Simulation summary

Q: What does HSE06 ΔSCF on r2SCAN+rVV10 geometries give for a Zn atom (in C2H5Zn; bonded to C, and to O of the surface) of the adsorbed product of the step O-SiMe3* + ZnEt2 → O-ZnEt* + SiMe3Et (earlier: SiMe3(NMe2) binds at O-H and loses NMe2 as HNMe2) on (101)-oriented α-cristobalite SiO$_{2}$ with a single-silanol surface concentration of 4.9 × 10¹⁴ cm⁻² (0.61 nm⁻² coverage) (remark: its lab check passed, but had no case like this; its calibration, in a metal, may not carry over; the product may have lower forms)?
A: The core-level Zn 2p3/2 binding energy (from the vacuum level of the adsorbate-free surface, calibrated to one measured line) is 1028.21 eV.

Task: estimate the RPBE//rev-vdW-DF2 result for *CH$_{3}$CH(CH$_{3}$)CH$_{2}$CH(CH$_{3}$)CH$_{3}$ → *CH$_{3}$CH(CH$_{3}$)CH$_{2}$C(CH$_{3}$)CH$_{3}$ + *H over Ru(10-15) (remark: the reactant is unbound in this method, so this means little).
Answer: activation barrier from the adsorbed reactant 0.87 eV

Task: estimate the r2SCAN+rVV10 result for polar orthorhombic (Pca21) ZrO2 with Sc on 9.38% of the cation sites and V on 9.38% of the cation sites (stress-free, one quasi-random Zr26Sc3V3O64 cell).
Answer: effective coordination number of Sc 6.2, mean bond length of Sc 2.138 Å, effective coordination number of Zr 6.5, mean bond length of Zr 2.133 Å, effective coordination number of V 4.3 and mean bond length of V 1.811 Å

Task: estimate the B2GP-PLYP-D3(BJ)//ωB97X-D3(BJ) result for the electron-induced dipolar dissociation of gaseous Al(SiH$_{3}$)Cl into Cl⁻ and Al(SiH$_{3}$)⁺ (remark: not checked against measurements).
Answer: thermochemical threshold energy at 0 K 7.56 eV

Q: What does r²SCAN give for a fluorine–germanium defect pair ($\mathrm{F_{i}}$–$\mathrm{Ge_{In}}$) in bixbyite indium oxide (space group Ia-3, cubic) (global-minimum configuration found for each charge state) (remark: not checked against measurements)?
A: The relaxation volume (charge 0) is -4.6 Å³, the slope of the formation energy with tensile biaxial strain in the (001) plane (charge 0, minimum over orientations) is 34 meV/%, the slope of the formation energy with tensile biaxial strain in the (001) plane (charge 0, maximum over orientations) is 65 meV/%, the slope of the formation energy with tensile strain under uniaxial stress along [110] (charge 0, minimum over orientations) is -32 meV/% and the slope of the formation energy with tensile strain under uniaxial stress along [110] (charge 0, maximum over orientations) is 59 meV/%.

Q: What does harmonic transition-state theory on RPBE//rev-vdW-DF2 give for CCHCCHC* decomposition to CCHC* and CHC* over the Si-terminated (210) facet of TiSi (lattice parameters ordered b < c < a) (remark: the barrier may be too low, as DFT didn't follow the whole path)?
A: The log10 of the forward rate constant in s⁻¹ (200 °C) is -0.1, the log10 of the forward rate constant in s⁻¹ (300 °C) is 2.2, the log10 of the forward rate constant in s⁻¹ (400 °C) is 3.9 and the log10 of the backward rate constant in s⁻¹ (300 °C, per site at unit coverages) is 5.3.

Q: What does rev-vdW-DF2 give for *SiHF$_{2}$ → *SiHF + *F over Ir(111) (remark: this method missed its lab check)?
A: The activation barrier from the adsorbed reactant is 1.26 eV.

Q: What does PW6B95-D3(BJ)//ωB97X-D3(BJ) give for the gas-phase reaction RuCp2 + SiCl(OSiH3)3 → RuCpCl + Si(OSiH3)3(cyclo[CHCHCHCHCH]) (second reactant: a molecular model of a chloride; surface modeled: silica) (remark: not checked against measurements; the saddle lies below the separated products)?
A: The activation enthalpy at 298 K (from separated reactants, singlet path) is 205.8 kJ/mol.

Q: What does r2SCAN+rVV10 give for Al(NMe2)3 adsorbed on bare Ge(100), with buckled dimers (p(2×2)) (coverage 0.78 per nm², intact) (remark: this method missed its lab check; counts from the monomer, though the vapour can be largely dimers)?
A: The adsorption energy (negative if bound) is -2.78 eV.

Q: What does HSE06 give for a vacancy–fluorine defect pair ($\mathrm{V_{Ge}}$–$\mathrm{F_{O}}$) in rutile germanium dioxide (charge -2, spin 1/2, about Cs symmetry, nucleus: O with 2 Ge at 1.91 Å, with the most spin)?
A: The isotropic ¹⁷O hyperfine coupling a is -51.0 MHz, the axial ¹⁷O hyperfine coupling b (A∥ = a + 2b) is -133 MHz, the quadrupole coupling eQVzz/h of ¹⁷O is -13.5 MHz, the field-gradient asymmetry η is 0.86, the net spin on the atom (in its Voronoi cell) is 0.892 electrons and the net s spin on the atom (in its PAW sphere) is 0.013 electrons.

Task: estimate the r2SCAN+rVV10 result for polar orthorhombic (Pca21) Hf0.5Zr0.5O2 with Ga on 6.25% of the cation sites and compensating vacancies on 1.56% of the O sites (stress-free, one quasi-random Hf15Zr15Ga2O63 cell, lowest unconstrained path found for polarization reversal in 32 formula units).
Answer: volume per cation site (at the transition state) 33.48 Å³ and theoretical band gap (at the transition state) 4.11 eV

Q: What does rev-vdW-DF2 give for Si$_{2}$H$_{6}$_ads + Br_ads → SiH$_{3}$SiH$_{2}$_ads + HBr_ads on the Si termination of hexagonal MoSi$_{2}$(10-11) (remark: this method missed its lab check; the surface itself rearranges)?
A: The activation barrier from the separately adsorbed reactants is 1.62 eV.

Q: What does r²SCAN give for an O atom (bonded to 1 In, 1 Ga and 2 Zn; 2.80 Å from the defect) at an O vacancy holding one H (charge -1; as H on metal; the missing O was bonded to 2 Ga and 1 Zn; nearest metals Ga at 1.6 Å, Zn at 2.0 Å, In at 3.0 Å, Zn at 3.2 Å and Zn at 3.4 Å) in In-Ga-Zn oxide (amorphous, 1:1:2 metal atomic ratio) (remark: such values missed their lab check; a learned potential made the glass; it may ionize in a larger cell; metals trap two of the electrons, and in HSE06 such forms are almost never as stable as charge +1; includes a lasting rearrangement of the glass)?
A: The quadrupole coupling C_Q of ¹⁷O is 2.24 MHz and the field-gradient asymmetry η is 0.52.

Task: estimate the PBEsol at r2SCAN's lattice result for C on Al's site next to Ge on Al's site in α-Al2O3 (space group R-3c) (charge +2, C3 symmetry, local vibrational mode: the 2nd highest of 2, mostly of atoms other than the defect's C) (remark: its lab check passed, but had no case like this).
Answer: harmonic wavenumber 1030 cm-1

Task: estimate the optB88-vdW//rev-vdW-DF2 result for cyclo-CH(O)CHCHCHCH adsorbed on Rh(111) (remark: the same calculation in rev-vdW-DF2 missed its lab check).
Answer: formation energy (against H2O(g), CH4(g) and H2(g)) 4.82 eV

Q: What does r²SCAN give for hydrogen trapped by the titanium vacancy in RuTi (space group Pm-3m, cubic) (2 Ru and 2 Ti around the hydrogen atom) (remark: it has a very soft mode at the vacancy, so its vibrations are rough)?
A: The vibrational energy ħω of H in the fixed host (lowest of three modes) is 35 meV, the vibrational energy ħω of H in the fixed host (middle of three modes) is 128 meV and the vibrational energy ħω of H in the fixed host (highest of three modes) is 155 meV.

Task: estimate the r2SCAN+rVV10 result for a freestanding (100)-oriented Hf$_{0.5}$Zr$_{0.5}$O$_{2}$ thin film 6 cation layers thick, cut from the ferroelectric orthorhombic Pca2_1 phase (polarization along c, alternating Hf and Zr planes, 2 O per 26 Å² cell on each surface replaced by 2 F each) (remark: not checked against measurements).
Answer: mean bond length of F bound to 1 cation (at the polarization's positive face) 1.90 Å, mean Bader charge of F bound to 1 cation (at the polarization's positive face) -0.67 e, mean bond length of F bound to 2 cations (at the polarization's positive face) 2.09 Å, mean Bader charge of F bound to 2 cations (at the polarization's positive face) -0.73 e, mean bond length of O bound to 3 cations (at the polarization's positive face) 2.12 Å and mean Bader charge of O bound to 3 cations (at the polarization's positive face) -1.33 e

Task: estimate the scalar-relativistic MP2 result for an isolated pair of neutral Sr and Mo atoms (lowest electronic state found, spin-unrestricted) (remark: less sure, as one determinant describes the pair poorly; unlike r2SCAN's).
Answer: net number of unpaired spins (2.4 Å apart) 6

Task: estimate the HSE06 on r2SCAN geometries result for an O atom (bonded to 2 In and 1 Ga; 2.93 Å from the defect) at interstitial H (charge -1; as H on metal; nearest metals Ga at 1.7 Å, Zn at 1.9 Å, Ga at 2.4 Å, Ga at 2.6 Å and Ga at 3.2 Å) in a-InGaZnO$_{4}$ cooled at a rate of 3 × 10¹² K/s (remark: such values missed their lab check; a learned potential made the glass; usually not the lowest form at this charge).
Answer: quadrupole coupling C_Q of ¹⁷O 5.16 MHz

Task: estimate the HSE06 on r2SCAN geometries result for an H atom (neighbours In at 1.82 Å (which has 4 O), In at 2.17 Å (6 O); nearest O at 2.62 and 2.66 Å) at interstitial H (charge -1; as H on metal; nearest metals In at 1.8 Å, In at 2.2 Å, Ga at 2.6 Å, In at 2.8 Å and In at 3.4 Å) in In-Ga-Zn oxide (amorphous, 3:1:1 metal atomic ratio) (remark: such values missed their lab check, which had only other elements; a learned potential made the glass; usually not the lowest form at this charge; includes a lasting rearrangement of the glass).
Answer: quadrupole coupling C_Q of ²H 0.061 MHz and field-gradient asymmetry η 0.04

Task: estimate the DD-r2SCAN result for a hydrogen–vacancy defect pair ($\mathrm{H_{i}}$–$\mathrm{V_{Ga}}$) in wurtzite gallium nitride (space group P6$_{3}$mc, hexagonal) (global-minimum configuration found for each charge state) (remark: the spin is unsure; not checked against measurements).
Answer: relaxation volume (charge 0) 3.0 Å³, slope of the formation energy with tensile biaxial strain in the (001) plane (charge 0) -60 meV/%, slope of the formation energy with tensile strain under uniaxial stress along [100] (charge 0, minimum over orientations) -23 meV/% and slope of the formation energy with tensile strain under uniaxial stress along [100] (charge 0, maximum over orientations) -14 meV/%

Q: What does HSE06 give for Ti on Hf's site next to a vacancy of O in monoclinic HfO2 (space group P21/c) (charge -1, spin 1/2, on the O site with 3 Hf at a mean 2.08 Å, about C1 symmetry, nucleus: Ti with 6 O at 2.04 to 2.41 Å, part of the defect and with the most spin) (remark: transition-metal guests' couplings missed their lab check; much of the isotropic part may be the PAW potential's error; the orbital term is left out, and may be large)?
A: The principal ⁴⁷Ti hyperfine value (smallest in size) is 4.96 MHz, the principal ⁴⁷Ti hyperfine value (middle in size) is 16.1 MHz, the principal ⁴⁷Ti hyperfine value (largest in size) is 56.2 MHz and the core-polarization part of the isotropic ⁴⁷Ti hyperfine coupling is 65.3 MHz.

Q: What does ωB97M-V//ωB97X-D3(BJ) give for the EI fragmentation VO(OH) + e⁻ → [OH]⁺ + VO + 2e⁻ (gas phase) (remark: not checked against measurements)?
A: The thermochemical threshold energy at 0 K is 17.54 eV.

Q: What does ωB97M-V without VV10//ωB97X-D3(BJ) give for gaseous V(SiH3)Cl3 (name: trichloro(silyl)vanadium)?
A: The dipole moment is 0.87 D.